{"formula": "Y2Ni12P7", "sg": "P-6", "case": "r2SCAN structure", "xc": "PBEsol + Boltzmann transport with a constant mean free path", "remark": "the same calculation in r2SCAN missed its lab check; so anisotropic that a polycrystal's value can lie far from the mean", "apparent carrier concentration from the magnitude of the mean Hall coefficient at 295 K [×10²² cm⁻³]": 1.24, "carrier Hall mobility normalised to a mean free path of 1 nm at 295 K [cm²/Vs]": 1.75}
{"formula": "Mo (110), bare", "case": "inhibitor layer of methanethiol (bound by MeSH → CH3S* + ½ H2), 1.54 nm² cell", "xc": "RPBE//r²SCAN+rVV10", "remark": "r2SCAN+rVV10 missed its lab check on layers' densities and losses; its electronic state is in doubt", "reaction energy per additional molecule on increasing the coverage from 0 to 0.7 nm⁻² [eV]": -1.87, "reaction energy per additional molecule on increasing the coverage from 0.7 to 1.3 nm⁻² [eV]": -1.81, "reaction energy per additional molecule on increasing the coverage from 1.3 to 2.6 nm⁻² [eV]": -1.79, "reaction energy per additional molecule on increasing the coverage from 2.6 to 3.3 nm⁻² [eV]": -1.79, "reaction energy per additional molecule on increasing the coverage from 3.3 to 4.6 nm⁻² [eV]": -1.47, "reaction energy per additional molecule on increasing the coverage from 4.6 to 5.2 nm⁻² [eV]": -0.97}
{"formula": "RhSi", "sg": "Pnma", "case": "O interstitial defect, another low site, O next to 1 Si and 3 Rh, 1.20 Å from the nearest ideal Si site", "xc": "PBEsol on rescaled r²SCAN geometries", "remark": "not checked against measurements", "energy relative to the most stable r2SCAN site (O with 3 Si and 1 Rh neighbors) excluding zero-point energy [eV]": 0.36}
{"formula": "a shorted capacitor of wurtzite GaN (0001) between Ru(0001) electrodes", "case": "8 cation planes thick, hcp Ru strained to fit the film, abrupt single-domain model", "xc": "LDA on r²SCAN+rVV10 geometries", "remark": "the same calculation in r2SCAN+rVV10 missed its lab check; includes any change in the interface's bonding", "n-type SBH difference between polarization states (away from minus toward the electrode) [eV]": -0.53}
{"formula": "amorphous HfO2 surface with an OH density of 6.7 nm⁻²", "case": "reaction O-[C3H9Si]* + Hf(MeCp)2Me(OMe) → O-Hf(MeCp)2(OMe)* + [C3H9Si]Me (Hf(MeCp)2Me(OMe) = methoxo(methyl)bis(methylcyclopentadienyl)hafnium) at a full inhibitor layer of (dimethylamino)trimethylsilane (bound by SiMe3(NMe2) + H* → SiC3H9* + C2H7N; 2.5 per nm²), less one molecule per cell,, 1.19 nm² cell", "xc": "r²SCAN+rVV10", "remark": "an unconfirmed saddle; one patch of a glass that a learned potential made", "partial charge of the reacting O atom at the transition state from Bader analysis [e]": -1.50, "partial charge of the reacting Si atom at the transition state from Bader analysis [e]": 2.92, "partial charge of the reacting Hf atom at the transition state from Bader analysis [e]": 2.35, "partial charge of the reacting C atom at the transition state from Bader analysis [e]": -0.60}
{"formula": "tetragonal YC2", "sg": "I4/mmm", "case": "(111) top surface, current in that plane and perpendicular to [1-10], single crystal with fully diffuse surfaces", "xc": "r²SCAN + a Boltzmann size-effect model", "remark": "not checked against measurements; its bulk resistivity comes from a calculation that missed its lab check", "resistivity of a 5 nm wide square wire at 295 K [micro-ohm cm]": 25.8, "resistivity of a 10 nm wide square wire at 295 K [micro-ohm cm]": 18.3, "resistivity of a 20 nm wide square wire at 295 K [micro-ohm cm]": 14.5}
{"formula": "bare NiSi(010), in the setting Pnma, whose b is the shortest axis", "case": "C atom (in CO; bonded to O, and to Ni of the surface) of reacted Cr(CO)6 (split into C5CrO5 (on Ni and Si) and CO (on Ni)), coverage 0.89 per nm²", "xc": "RPBE ΔSCF on r²SCAN+rVV10 geometries", "remark": "not checked against measurements; the thin slab distorts; the surface is metastable, as it has a lower form; other products may be lower", "C 1s core-electron binding energy shift (ΔCEBE) from the C with bonded neighbours O and Cr in Cr(CO)6 vapour, once the pre-adsorption work function is added to the surface value [eV]": -2.73}
{"formula": "isolated system of one neutral tin atom and one neutral platinum atom", "case": "lowest electronic state found, spin-unrestricted", "xc": "scalar-relativistic r²SCAN", "⟨S²⟩ at 1.5 Å": 0.00, "⟨S²⟩ at 1.6 Å": 0.00, "⟨S²⟩ at 1.8 Å": 0.00, "⟨S²⟩ at 2 Å": 0.00, "⟨S²⟩ at 2.2 Å": 0.00}
{"formula": "a single Mo adatom on fcc Co(100)", "xc": "RPBE", "remark": "the same calculation in r2SCAN+rVV10 missed its lab check on metal adatoms", "adsorption energy relative to the free atom (negative = bound) [eV]": -3.620}
{"formula": "Ni at the (10-11)[1-210] symmetric tilt boundary in hexagonal close-packed Ru", "case": "substituting for Ru, 7.6 solute atoms per nm²", "xc": "r²SCAN + Landauer transport", "remark": "this method missed its lab check on pure metals' clean boundaries; may not be converged", "ΔRA relative to the clean boundary [fΩ m²]": 0.081, "resistance–area product (RA) [fΩ m²]": 0.365, "mean electron reflection probability [%]": 37.2, "ballistic Landauer conductance per unit area [×10¹⁵ S/m²]": 1.019}
{"formula": "gaseous Zr(OtBu)3⁻", "case": "singlet, anion of: tris(tert-butoxo)zirconium", "xc": "ωB97X-D3(BJ)", "centre-to-ligand Zr–O distance [Å]": 1.962, "minimum O-Zr-O angle [degrees]": 119, "largest oxygen–zirconium–oxygen bond angle [degrees]": 120}
{"formula": "B3 AlSb", "case": "Ta-for-Al substitution", "xc": "r²SCAN+rVV10 with HSE06 band edges", "0–0 transition energy for electron capture starting from charge state +1 [eV]": 1.30, "Franck–Condon relaxation energy on electron trapping by the +1 charge state [eV]": 0.09, "emission FWHM at 300 K for electron capture in charge state +1 [eV]": 0.16}
{"formula": "O-site F in amorphous In-Ga mixed oxide ([In]:[Ga] = 1:5)", "case": "at an O site originally bonded to Ga at 1.91 Å, Ga at 2.06 Å, Ga at 2.07 Å, In at 2.33 Å, Fermi level at the conduction band minimum, against ½F2 and ½O2", "xc": "HSE", "remark": "a learned potential made the glass; not checked against measurements; one site in one model", "energy required to form the defect in charge state +1 [eV]": -0.62, "energy required to form the defect in charge state -1 [eV]": 0.70}
{"formula": "the reaction NH3* → NH2* + H* on Rh(111) precovered with 2.0 CH2CHCH2 per nm²", "case": "1.01 nm² cell", "xc": "harmonic transition-state theory on r²SCAN+rVV10//rev-vdW-DF2", "remark": "the same calculation in rev-vdW-DF2 missed its lab check on clean surfaces' barriers; the slab's lower magnetic state isn't used", "log10 of the forward rate constant in s⁻¹ at 200 °C": 1.2, "log10 of the forward rate constant in s⁻¹ at 300 °C": 3.2, "log10 of the forward rate constant in s⁻¹ at 400 °C": 4.7, "base-10 logarithm of the per-site reverse rate constant in s⁻¹ at 300 °C and unit coverages": 2.2, "base-10 logarithm of the reaction probability per incident gas molecule at 300 °C, if not blocked by the layer": -3.9}
{"formula": "melt-quenched amorphous InGaZnO4 (quench rate 3 K/ps)", "case": "O atom (bonded to 1 In, 1 Ga and 1 Zn; to 2 In, 1 Ga and 1 Zn without the defect; 3.75 Å from the defect) at an O vacancy holding one H (charge -1; as H on metal; the missing O was bonded to 2 In, 1 Ga and 1 Zn; nearest metals Zn at 1.7 Å, Ga at 1.7 Å, In at 2.0 Å, In at 2.3 Å and Zn at 3.2 Å)", "xc": "HSE06 on r²SCAN geometries", "remark": "such values missed their lab check; a learned potential made the glass; it may ionize in a larger cell; metals trap two of the electrons, and in HSE06 such forms are almost never as stable as charge +1", "nuclear quadrupole coupling constant C_Q of ¹⁷O [MHz]": 4.38}
{"formula": "2H-MoS2", "case": "Er-for-Mo substitution", "xc": "r²SCAN+rVV10 with HSE06 band edges", "remark": "this method missed its lab check", "max. stable charge state q [e]": 0.00}